Task: estimate the PET-OMat-S (machine-learned potential) result for Sr₃Tl [#123].
Answer: bulk modulus B_0 15 GPa

Task: estimate the DFT-r2SCAN result for Hf₂NbIn [#63].
Answer: bulk modulus B_0 122 GPa

Task: estimate the DFT-r2SCAN result for Y₂InGaC₂O₂ [#156].
Answer: bulk modulus B_0 146 GPa

Task: estimate the PET-MAD-S 1.6 (machine-learned potential) result for RhIn₂ [#70].
Answer: bulk modulus B_0 94 GPa

Q: What does PET-OMAD-S (machine-learned potential) give for InAl3PBi3 [Pmm2]?
A: The bulk modulus B_0 is 46 GPa.

Task: estimate the DFT-HSE06 result for MgNa₂SnS₄ [#82] (in the unit cell of MgNa₂SnSe₄) (remark: doubtful: it relaxed to a cell whose proportions differ from the given one's by over 8%).
Answer: bulk modulus B_0 16 GPa

Task: estimate the PET-OMat-S (machine-learned potential) result for SrCaAu2Pb2 [P-3m1].
Answer: bulk modulus B_0 39 GPa

Task: estimate the Stillinger-Weber (force field) result for Cd₃ZnSTeSe₂ [#38].
Answer: bulk modulus B_0 58 GPa

Q: What does DFT-PBEsol give for BeCd₃TeS₃ [#38]?
A: The bulk modulus B_0 is 60 GPa.

Task: estimate the DFT-HSE06 result for CaLaInSn [#38].
Answer: bulk modulus B_0 47 GPa

Q: What does PET-OMAD-S (machine-learned potential) give for Ca₃Au₂AgIn₃ [#189]?
A: The bulk modulus B_0 is 57 GPa.

Task: estimate the PET-OMat-S+D3(BJ) (machine-learned potential) result for NaTlBr₂Cl₂ [#8].
Answer: bulk modulus B_0 16 GPa